{"formula": "bare Ru(0001) surface", "case": "reaction HfCl4 → HfCl3* + Cl* at a full inhibitor layer of 3-hexyne (bound by hexyne → C6H9* + ½ H2; 3.2 per nm²), less one molecule per cell,, surface cell area 1.57 nm²", "xc": "rev-vdW-DF2//r2SCAN+rVV10", "remark": "not checked against measurements", "reaction energy to the adsorbed products, relative to the separated reactants [eV]": -1.01}
{"formula": "MoHI3* → MoI3* + H* on Mo(110)", "xc": "optB88-vdW//rev-vdW-DF2", "remark": "this method puts whole depositions too far uphill; a bond is so stretched that an adsorbate may be little more than its pieces", "reaction energy relative to isolated adsorbed species, without coadsorbate interactions [eV]": -0.11}
{"formula": "methylated a-SiO2 (SiOCH model) with 2.8 Si-CH3 and 1.4 OH per nm²", "case": "reaction CoCp(CO)2 → Co(C5H5)(CO)* + CO (CoCp(CO)2 = dicarbonyl(cyclopentadienyl)cobalt), surface cell area 1.45 nm²", "xc": "HSE06-D3(BJ)//r2SCAN+rVV10", "remark": "not checked against measurements; one patch of a glass that a learned potential made; the slab may have a lower form", "reaction energy to the adsorbed products, relative to the separated reactants [eV]": 1.04, "reaction energy to the fully separated products, referenced to the separated reactants [eV]": 1.33, "energy of desorption of the volatile product [eV]": 0.28}